Formula; System; Theory; Remark; Core-level N 1s binding-energy shift (relative to N bonded to 2 C and Mg in gaseous Mg(iPr-amd)2) [eV]; Initial-state part of the N 1s shift (relative to N bonded to 2 C and Mg in gaseous Mg(iPr-amd)2) [eV]; Final-state (screening) part of the N 1s shift (relative to N bonded to 2 C and Mg in gaseous Mg(iPr-amd)2) [eV]
α-cristobalite SiO2 (101) with silanol number α_OH = 4.9 nm⁻² (single silanols); "N atom (in C16H36MgN4; bonded to 2 C and Mg; one of 2 alike) of reacted bis(N,N'-diisopropylacetamidinato)magnesium (turned into C16H36MgN4 (with H2 from the slab, on O)), θ = 0.61 nm⁻²"; r2SCAN ΔSCF on r2SCAN+rVV10 geometries; "not checked against measurements; other products may be lower"; 1.50; 2.06; -0.56